formula	system	method	remark	Mo 3d5/2 binding energy (referenced to the Fermi level, calibrated to one measured line) [eV]	ΔEB(Mo 3d5/2) relative to the substrate line [eV]	initial-state Mo 3d5/2 chemical shift referenced to the substrate signal [eV]	final-state (screening) contribution to the Mo 3d5/2 binding energy shift from the substrate line [eV]
bare Mo(110)	surface Mo atom (bonded to H and 10 Mo, and to C of the adsorbate; level with the adsorbate-free surface's top heavy atom; one of 2 alike) beside intact adsorbed (2,4-dimethylpentadienyl)(ethylcyclopentadienyl)ruthenium, coverage 0.89 per nm²	r²SCAN ΔSCF on r²SCAN+rVV10 geometries	its lab check passed, but had no case like this; partly dissociated, with a bond stretched by over 18%	227.78	-0.12	0.00	-0.12